a free-standing (001) film of 6 cation layers cut from monoclinic (P21/c) Hf0.5Zr0.5O2, Hf and Zr in alternate planes, 2×1 cell, bare, doped with 1 Mg for Hf and 1 O vacancy per 53 Å² cell, dopants in the middle layers; LDA on r²SCAN+rVV10 geometries (remark: not checked against measurements); solution energy (taking up rock-salt MgO and giving off monoclinic HfO2): 1.423 eV per Mg
rutile germanium oxide (space group P4_2/mnm), Sc-on-Ge substitution, at the chemical-potential limit giving the lowest formation energy, Δμ(Sc) = -8.15 eV, Δμ(Ge) = -3.25 eV (elemental references); r²SCAN with HSE06 band edges + a polaron self-interaction correction (remark: not checked against measurements); formation energy with Fermi level at valence band top (charge 0): 2.70 eV